DFT results

amorphous InGaZnO₄ cooled from the melt at 3 K/ps, O atom (neighbours Zn at 1.97 Å (which has 4 O), In at 2.07 Å (5 O), In at 2.09 Å (5 O); 2.4 Å from the defect) at an O vacancy (charge +1; the missing O was bonded to 2 In, 1 Ga and 1 Zn; nearest metals Ga at 1.5 Å, Zn at 2.0 Å, In at 2.1 Å, In at 2.6 Å and Zn at 3.3 Å) by LAK on r²SCAN geometries (remark: not checked against measurements; a learned potential made the glass; this form is never the stable one in HSE06) -> ¹⁷O a_iso -34.0 MHz, principal ¹⁷O hyperfine coupling constant of smallest magnitude -27.6 MHz, principal ¹⁷O HFCC (middle in magnitude) -27.8 MHz, principal ¹⁷O HFCC (largest in magnitude) -46.7 MHz
a-Ga₂O₃, O atom (neighbours Ga at 1.85 Å (which has 4 O), Ga at 1.86 Å (4 O), Ga at 1.99 Å (4 O); 3.24 Å from the defect) at an O vacancy holding two H (charge +1; as one H on metal and a hydroxyl; the missing O was bonded to 3 Ga; nearest metals Ga at 1.9 Å, Ga at 1.9 Å, Ga at 2.5 Å, Ga at 3.3 Å and Ga at 3.5 Å) by DFT (r2SCAN) (remark: not checked against measurements; a learned potential made the glass; this form is never the stable one in HSE06) -> ¹⁷O a_iso -149 MHz, principal ¹⁷O hyperfine coupling constant of smallest magnitude -137 MHz, principal ¹⁷O HFCC (middle in magnitude) -138 MHz, principal ¹⁷O HFCC (largest in magnitude) -173 MHz
a-In–Ga–Zn–O with cation ratio In:Ga:Zn = 4:2:3, O atom (neighbours In at 2.12 Å (which has 5 O), In at 2.16 Å (4 O), In at 2.22 Å (6 O), In at 2.47 Å (6 O); 2.79 Å from the defect) at an O vacancy (charge +1; the missing O was bonded to 3 In and 1 Zn; nearest metals Zn at 2.0 Å, In at 2.1 Å, In at 2.6 Å, In at 3.1 Å and Zn at 3.6 Å) by LAK on r²SCAN geometries (remark: not checked against measurements; a learned potential made the glass; it may ionize in a larger cell; this form is never the stable one in HSE06) -> ¹⁷O a_iso -114 MHz, principal ¹⁷O hyperfine coupling constant of smallest magnitude -101 MHz, principal ¹⁷O HFCC (middle in magnitude) -102 MHz, principal ¹⁷O HFCC (largest in magnitude) -138 MHz
a-In–Ga–Zn–O with cation ratio In:Ga:Zn = 2:3:1, O atom (neighbours Ga at 1.87 Å (which has 4 O), In at 2.09 Å (4 O), In at 2.14 Å (5 O); 2.57 Å from the defect) at an O vacancy holding one H (charge 0; as H on metal; the missing O was bonded to 2 In, 1 Ga and 1 Zn; nearest metals In at 1.9 Å, In at 2.0 Å, In at 2.6 Å, In at 2.8 Å and Ga at 3.4 Å) by HSE06 on r²SCAN geometries (remark: not checked against measurements; a learned potential made the glass; this form is never the stable one in HSE06) -> ¹⁷O a_iso -64.8 MHz, principal ¹⁷O hyperfine coupling constant of smallest magnitude -50.4 MHz, principal ¹⁷O HFCC (middle in magnitude) -50.5 MHz, principal ¹⁷O HFCC (largest in magnitude) -93.4 MHz
amorphous In-Ga-Zn oxide (In:Ga:Zn = 1:2:1), O atom (neighbours Ga at 1.82 Å (which has 4 O), In at 2.21 Å (4 O), In at 2.24 Å (6 O); 4.9 Å from the defect) at an O vacancy holding one H (charge 0; as H on metal; the missing O was bonded to 1 In and 2 Ga; nearest metals Ga at 1.9 Å, Ga at 1.9 Å, Zn at 3.0 Å, Ga at 3.1 Å and Ga at 3.2 Å) by LAK on r²SCAN geometries (remark: not checked against measurements; a learned potential made the glass; this form is never the stable one in HSE06) -> ¹⁷O a_iso -61.9 MHz, principal ¹⁷O hyperfine coupling constant of smallest magnitude -52.7 MHz, principal ¹⁷O HFCC (middle in magnitude) -53.0 MHz, principal ¹⁷O HFCC (largest in magnitude) -80.1 MHz
amorphous Ga-Zn-O with Ga:Zn = 1:2, O atom (neighbours Ga at 1.87 Å (which has 4 O), Zn at 1.91 Å (3 O), Zn at 1.96 Å (4 O); 2.8 Å from the defect) at an O vacancy (charge +1; the missing O was bonded to 4 Zn; nearest metals Zn at 1.8 Å, Zn at 2.0 Å, Zn at 2.1 Å, Ga at 2.9 Å and Zn at 3.0 Å) by DFT (r2SCAN) (remark: not checked against measurements; a learned potential made the glass; this form is never the stable one in HSE06) -> ¹⁷O a_iso -34.7 MHz, principal ¹⁷O hyperfine coupling constant of smallest magnitude -25.9 MHz, principal ¹⁷O HFCC (middle in magnitude) -26.1 MHz, principal ¹⁷O HFCC (largest in magnitude) -52.1 MHz
a-In–Ga–Zn–O with cation ratio In:Ga:Zn = 2:1:1, O atom (neighbours Ga at 1.84 Å (which has 4 O), In at 2.11 Å (4 O), In at 2.18 Å (5 O); 3.23 Å from the defect) at an O vacancy (charge +1; the missing O was bonded to 4 In; nearest metals In at 1.9 Å, In at 2.3 Å, In at 2.5 Å, In at 2.7 Å and In at 3.6 Å) by HSE06 on r²SCAN geometries (remark: not checked against measurements; a learned potential made the glass; this form is never the stable one in HSE06) -> ¹⁷O a_iso -49.3 MHz, principal ¹⁷O hyperfine coupling constant of smallest magnitude -40.4 MHz, principal ¹⁷O HFCC (middle in magnitude) -40.7 MHz, principal ¹⁷O HFCC (largest in magnitude) -66.8 MHz
amorphous In-Ga-Zn oxide (In:Ga:Zn = 2:1:3), O atom (neighbours Zn at 1.95 Å (which has 4 O), Zn at 2.01 Å (4 O), Zn at 2.08 Å (4 O), Ga at 2.10 Å (4 O); 2.51 Å from the defect) at an O vacancy (charge +1; the missing O was bonded to 2 In, 1 Ga and 1 Zn; nearest metals Ga at 1.8 Å, In at 2.3 Å, In at 2.4 Å, Zn at 2.5 Å and Ga at 3.2 Å) by HSE06 on r²SCAN geometries (remark: not checked against measurements; a learned potential made the glass; it may ionize in a larger cell; this form is never the stable one in HSE06) -> ¹⁷O a_iso -59.9 MHz, principal ¹⁷O hyperfine coupling constant of smallest magnitude -53.3 MHz, principal ¹⁷O HFCC (middle in magnitude) -53.5 MHz, principal ¹⁷O HFCC (largest in magnitude) -72.8 MHz
amorphous In-Zn-O with In:Zn = 1:3, O atom (neighbours In at 2.06 Å (which has 6 O), In at 2.07 Å (4 O), In at 2.25 Å (6 O); 2.73 Å from the defect) at an O vacancy (charge +1; the missing O was bonded to 1 In and 3 Zn; nearest metals In at 1.9 Å, Zn at 2.2 Å, Zn at 2.5 Å, Zn at 2.5 Å and In at 3.3 Å) by LAK on r²SCAN geometries (remark: not checked against measurements; a learned potential made the glass; it may ionize in a larger cell; this form is never the stable one in HSE06) -> ¹⁷O a_iso -69.6 MHz, principal ¹⁷O hyperfine coupling constant of smallest magnitude -60.9 MHz, principal ¹⁷O HFCC (middle in magnitude) -61.3 MHz, principal ¹⁷O HFCC (largest in magnitude) -86.5 MHz
amorphous In-Ga-Zn oxide (In:Ga:Zn = 1:1:4), O atom (neighbours Zn at 1.95 Å (which has 4 O), Zn at 1.98 Å (5 O), Zn at 2.03 Å (5 O), Zn at 2.12 Å (4 O); 2.5 Å from the defect) at interstitial H (charge 0; as H on metal; nearest metals Zn at 1.7 Å, Zn at 2.0 Å, Zn at 3.0 Å, Zn at 3.2 Å and In at 3.3 Å) by LAK on r²SCAN geometries (remark: a learned potential made the glass; the structure isn't a minimum in HSE06; this form is never the stable one in HSE06) -> ¹⁷O a_iso -43.8 MHz, principal ¹⁷O hyperfine coupling constant of smallest magnitude -16.4 MHz, principal ¹⁷O HFCC (middle in magnitude) -16.7 MHz, principal ¹⁷O HFCC (largest in magnitude) -98.2 MHz
a-In–Ga–Zn–O with cation ratio In:Ga:Zn = 1:1:2, O atom (neighbours Ga at 1.91 Å (which has 4 O), Zn at 2.00 Å (4 O), Zn at 2.03 Å (4 O), In at 2.27 Å (4 O); 2.77 Å from the defect) at an O vacancy (charge +1; the missing O was bonded to 1 In and 2 Zn; nearest metals Zn at 2.0 Å, Zn at 2.3 Å, In at 2.3 Å, Ga at 3.3 Å and Ga at 3.5 Å) by LAK on r²SCAN geometries (remark: not checked against measurements; a learned potential made the glass; it may ionize in a larger cell; this form is never the stable one in HSE06) -> ¹⁷O a_iso -108 MHz, principal ¹⁷O hyperfine coupling constant of smallest magnitude -101 MHz, principal ¹⁷O HFCC (middle in magnitude) -102 MHz, principal ¹⁷O HFCC (largest in magnitude) -120 MHz
amorphous In-Ga oxide (In:Ga = 1:2), O atom (neighbours Ga at 1.96 Å (which has 4 O), Ga at 2.01 Å (5 O), In at 2.14 Å (6 O), In at 2.48 Å (6 O); 2.43 Å from the defect) at an O vacancy (charge +1; the missing O was bonded to 3 Ga; nearest metals Ga at 1.6 Å, Ga at 1.9 Å, Ga at 2.2 Å, In at 3.2 Å and Ga at 3.7 Å) by LAK on r²SCAN geometries (remark: not checked against measurements; a learned potential made the glass; this form is never the stable one in HSE06) -> ¹⁷O a_iso -59.9 MHz, principal ¹⁷O hyperfine coupling constant of smallest magnitude -52.2 MHz, principal ¹⁷O HFCC (middle in magnitude) -52.4 MHz, principal ¹⁷O HFCC (largest in magnitude) -75.2 MHz
amorphous Ga-Zn-O with Ga:Zn = 1:1, O atom (neighbours Zn at 1.97 Å (which has 4 O), Ga at 1.99 Å (3 O), Ga at 2.01 Å (4 O), Zn at 2.11 Å (4 O); 4.8 Å from the defect) at an O vacancy holding one H (charge 0; as H on metal; the missing O was bonded to 2 Ga and 1 Zn; nearest metals Ga at 1.8 Å, Zn at 2.0 Å, Ga at 2.9 Å, Zn at 3.0 Å and Zn at 3.1 Å) by DFT (r2SCAN) (remark: not checked against measurements; a learned potential made the glass; this form is never the stable one in HSE06) -> ¹⁷O a_iso -73.1 MHz, principal ¹⁷O hyperfine coupling constant of smallest magnitude -61.8 MHz, principal ¹⁷O HFCC (middle in magnitude) -62.0 MHz, principal ¹⁷O HFCC (largest in magnitude) -95.5 MHz
amorphous Ga-Zn-O with Ga:Zn = 5:1, O atom (neighbours Ga at 1.87 Å (which has 3 O), Ga at 2.05 Å (5 O), Zn at 2.11 Å (4 O), Ga at 2.16 Å (5 O); 2.61 Å from the defect) at an O vacancy (charge +1; the missing O was bonded to 2 Ga and 1 Zn; nearest metals Ga at 1.5 Å, Zn at 2.3 Å, Ga at 2.4 Å, Ga at 3.0 Å and Zn at 3.5 Å) by DFT (r2SCAN) (remark: not checked against measurements; a learned potential made the glass; this form is never the stable one in HSE06) -> ¹⁷O a_iso -47.0 MHz, principal ¹⁷O hyperfine coupling constant of smallest magnitude -34.4 MHz, principal ¹⁷O HFCC (middle in magnitude) -34.6 MHz, principal ¹⁷O HFCC (largest in magnitude) -71.9 MHz
a-In–Ga–Zn–O with cation ratio In:Ga:Zn = 3:1:2, O atom (neighbours Zn at 1.99 Å (which has 4 O), In at 2.12 Å (4 O), In at 2.13 Å (6 O), In at 2.45 Å (6 O); 3.62 Å from the defect) at an O vacancy holding one H (charge 0; as H on metal; the missing O was bonded to 3 In and 1 Ga; nearest metals In at 2.0 Å, Ga at 2.1 Å, In at 2.2 Å, In at 2.3 Å and Zn at 3.2 Å) by LAK on r²SCAN geometries (remark: not checked against measurements; a learned potential made the glass; it may ionize in a larger cell; this form is never the stable one in HSE06) -> ¹⁷O a_iso -65.0 MHz, principal ¹⁷O hyperfine coupling constant of smallest magnitude -49.3 MHz, principal ¹⁷O HFCC (middle in magnitude) -49.6 MHz, principal ¹⁷O HFCC (largest in magnitude) -96.3 MHz
a-In–Ga–Zn–O with cation ratio In:Ga:Zn = 5:1:6, O atom (neighbours In at 2.09 Å (which has 5 O), In at 2.15 Å (6 O), In at 2.36 Å (5 O), In at 2.41 Å (5 O); 3.05 Å from the defect) at an O vacancy (charge +1; the missing O was bonded to 2 In and 2 Zn; nearest metals In at 2.0 Å, Zn at 2.0 Å, In at 2.5 Å, Zn at 2.7 Å and Zn at 3.1 Å) by LAK on r²SCAN geometries (remark: not checked against measurements; a learned potential made the glass; it may ionize in a larger cell; this form is never the stable one in HSE06) -> ¹⁷O a_iso -92.0 MHz, principal ¹⁷O hyperfine coupling constant of smallest magnitude -85.0 MHz, principal ¹⁷O HFCC (middle in magnitude) -86.0 MHz, principal ¹⁷O HFCC (largest in magnitude) -105 MHz
amorphous In-Ga-Zn oxide (In:Ga:Zn = 1:3:2), O atom (neighbours Ga at 1.80 Å (which has 3 O), Zn at 1.92 Å (4 O), Ga at 1.95 Å (5 O); 2.48 Å from the defect) at an O vacancy (charge +1; the missing O was bonded to 2 In, 1 Ga and 1 Zn; nearest metals In at 1.7 Å, Ga at 1.8 Å, Zn at 2.6 Å, In at 2.6 Å and Ga at 3.7 Å) by HSE06 on r²SCAN geometries (remark: not checked against measurements; a learned potential made the glass; this form is never the stable one in HSE06) -> ¹⁷O a_iso -18.0 MHz, principal ¹⁷O hyperfine coupling constant of smallest magnitude -5.2 MHz, principal ¹⁷O HFCC (middle in magnitude) -5.6 MHz, principal ¹⁷O HFCC (largest in magnitude) -43.2 MHz
amorphous In-Ga-Zn oxide (In:Ga:Zn = 4:1:1), O atom (neighbours In at 2.10 Å (which has 4 O), Zn at 2.13 Å (5 O), In at 2.27 Å (6 O), In at 2.29 Å (4 O); 3.31 Å from the defect) at an O vacancy holding one H (charge 0; as H on metal; the missing O was bonded to 2 In, 1 Ga and 1 Zn; nearest metals Zn at 1.9 Å, In at 1.9 Å, Zn at 2.7 Å, In at 2.7 Å and In at 3.5 Å) by DFT (r2SCAN) (remark: not checked against measurements; a learned potential made the glass; it may ionize in a larger cell; this form is never the stable one in HSE06) -> ¹⁷O a_iso -63.8 MHz, principal ¹⁷O hyperfine coupling constant of smallest magnitude -54.4 MHz, principal ¹⁷O HFCC (middle in magnitude) -54.6 MHz, principal ¹⁷O HFCC (largest in magnitude) -82.4 MHz
a-In–Ga–Zn–O with cation ratio In:Ga:Zn = 1:4:1, O atom (neighbours Ga at 1.86 Å (which has 4 O), Ga at 1.92 Å (3 O), Ga at 1.92 Å (4 O); 2.67 Å from the defect) at an O vacancy (charge +1; the missing O was bonded to 1 In and 2 Ga; nearest metals In at 1.4 Å, Ga at 1.8 Å, Ga at 3.2 Å, Ga at 3.3 Å and Ga at 3.4 Å) by DFT (r2SCAN) (remark: not checked against measurements; a learned potential made the glass; this form is never the stable one in HSE06) -> ¹⁷O a_iso -48.8 MHz, principal ¹⁷O hyperfine coupling constant of smallest magnitude -37.4 MHz, principal ¹⁷O HFCC (middle in magnitude) -37.7 MHz, principal ¹⁷O HFCC (largest in magnitude) -71.4 MHz
amorphous In-Ga-O with In:Ga = 1:5, O atom (neighbours Ga at 1.85 Å (which has 4 O), Ga at 1.95 Å (5 O), In at 2.11 Å (5 O); 2.94 Å from the defect) at an O vacancy (charge +1; the missing O was bonded to 1 In and 2 Ga; nearest metals Ga at 1.8 Å, Ga at 2.0 Å, In at 2.1 Å, Ga at 3.6 Å and Ga at 3.6 Å) by HSE06 on r²SCAN geometries (remark: not checked against measurements; a learned potential made the glass; this form is never the stable one in HSE06) -> ¹⁷O a_iso -64.1 MHz, principal ¹⁷O hyperfine coupling constant of smallest magnitude -55.0 MHz, principal ¹⁷O HFCC (middle in magnitude) -56.1 MHz, principal ¹⁷O HFCC (largest in magnitude) -81.3 MHz
amorphous Ga-Zn-O with Ga:Zn = 1:5, O atom (neighbours Ga at 1.81 Å (which has 4 O), Zn at 1.90 Å (4 O), Zn at 1.95 Å (3 O); 2.83 Å from the defect) at an O vacancy (charge +1; the missing O was bonded to 1 Ga and 3 Zn; nearest metals Zn at 1.4 Å, Zn at 2.1 Å, Zn at 2.2 Å, Ga at 2.3 Å and Zn at 3.4 Å) by HSE06 on r²SCAN geometries (remark: not checked against measurements; a learned potential made the glass; this form is never the stable one in HSE06) -> ¹⁷O a_iso -38.0 MHz, principal ¹⁷O hyperfine coupling constant of smallest magnitude -29.8 MHz, principal ¹⁷O HFCC (middle in magnitude) -30.0 MHz, principal ¹⁷O HFCC (largest in magnitude) -54.3 MHz
amorphous In-Ga-O with In:Ga = 1:1, O atom (neighbours Ga at 2.06 Å (which has 4 O), In at 2.12 Å (6 O), In at 2.27 Å (5 O), In at 2.29 Å (7 O); 3.04 Å from the defect) at an O vacancy (charge +1; the missing O was bonded to 1 In and 2 Ga; nearest metals Ga at 1.7 Å, Ga at 1.8 Å, In at 2.5 Å, In at 3.5 Å and In at 3.8 Å) by HSE06 on r²SCAN geometries (remark: not checked against measurements; a learned potential made the glass; this form is never the stable one in HSE06) -> ¹⁷O a_iso -44.0 MHz, principal ¹⁷O hyperfine coupling constant of smallest magnitude -34.0 MHz, principal ¹⁷O HFCC (middle in magnitude) -34.1 MHz, principal ¹⁷O HFCC (largest in magnitude) -64.0 MHz
amorphous Ga-Zn oxide (Ga:Zn = 2:1), O atom (neighbours Zn at 1.95 Å (which has 4 O), Zn at 2.03 Å (4 O), Zn at 2.04 Å (3 O), Zn at 2.19 Å (5 O); 2.46 Å from the defect) with the most spin in its sphere at interstitial H (charge 0; as H on metal; nearest metals Zn at 1.7 Å, Zn at 1.8 Å, Zn at 2.1 Å, Ga at 3.3 Å and Ga at 3.5 Å) by HSE06 on r²SCAN geometries (remark: a learned potential made the glass; this form is never the stable one in HSE06) -> ¹⁷O a_iso -14.0 MHz, principal ¹⁷O hyperfine coupling constant of smallest magnitude 42.0 MHz, principal ¹⁷O HFCC (middle in magnitude) 43.0 MHz, principal ¹⁷O HFCC (largest in magnitude) -127 MHz
amorphous In-Ga-Zn oxide (In:Ga:Zn = 2:1:2), O atom (neighbours Ga at 1.95 Å (which has 5 O), Zn at 1.99 Å (3 O), Zn at 2.10 Å (6 O), Zn at 2.25 Å (5 O); 3.06 Å from the defect) at an O vacancy holding one H (charge 0; as H on metal; the missing O was bonded to 2 In and 2 Zn; nearest metals Zn at 1.9 Å, In at 2.1 Å, In at 2.3 Å, Zn at 2.4 Å and Ga at 2.7 Å) by DFT (r2SCAN) (remark: not checked against measurements; a learned potential made the glass; it may ionize in a larger cell; this form is never the stable one in HSE06) -> ¹⁷O a_iso -76.0 MHz, principal ¹⁷O hyperfine coupling constant of smallest magnitude -60.0 MHz, principal ¹⁷O HFCC (middle in magnitude) -60.0 MHz, principal ¹⁷O HFCC (largest in magnitude) -108 MHz